| compound | symmetry | system | theory | remark | result |
|---|---|---|---|---|---|
| lithium calcium oxide (Li2Ca2O3) | R-3m | - | r2SCAN meta-GGA | - | depth of the self-trapped hole's level 1.47 eV; hole self-trapping energy 0.43 eV |
| Be(OH)2 | Cmc21 | (010) surface | r2SCAN+rVV10 | perhaps lowered by a distortion | surface energy 0.35 J/m2 |
| BAs:Be (N_Be = 10^18.55 cm⁻³, T_growth = 900 °C, anion share = 1) | - | - | HSE (25% exact exchange, 33% in cubic BN) defect energies in mass action | - | log10 of the holes per cm³ 18.43; supersaturation -0.203 eV |
| silicon grown at 1200 °C under a hydrogen partial pressure of 10^−3 bar with gallium and tin concentrations of 10^17.5 and 10^20 cm⁻³ respectively | - | - | VASP (PBEsol with hybrid band edges) | - | log10 of the holes per cm³ 17.44 |
| Al2Ga2PSb3/Ga3InAs4 (cation first, ε = +1% in Ga3InAs4) | - | - | DFT (PBEsol) | - | size of the barrier's strain 2.35 % |
| ScMg3 | Fm-3m | ion: H, by: interstitial, directions: 3 | a learned potential (on structures that it relaxed and DFT didn't) | - | migration barrier for interstitial H in all three directions, by a learned potential 0.16 eV |
| BP doped to 10^18 cm⁻³ with beryllium, grown at 900 °C in 10^−1 bar of hydrogen with the anion chemical potential a fraction 0.5 of the way from the anion-poor to the anion-rich limit, and subsequently annealed at 700 °C | - | - | Our DFT code (r2SCAN) | in holes, at the solubility limit | log10 of the doping limit per cm³ 18.38 |
| Pb2(BF4)F3 | Cm | - | r2SCAN+rVV10 | - | calculated least direct gap 5.82 eV |
| Sr2PdAs2 | Immm | (121) surface | r2SCAN meta-GGA | - | surface energy 0.62 J/m2 |
| LaMgPd2 intermetallic | Fm-3m | (111) surface | r2SCAN meta-GGA | - | work function 3.62 eV |
| thallium bismuth fluoride (TlBiF6) | R-3 | - | r2SCAN+rVV10 | - | net moment 0.00 μB/atom |
| Co2IPr2Si2 | P-4m2 | - | r2SCAN meta-GGA | - | energy above competing phases 2 meV/atom; states at Fermi level 0.39 per eV per atom |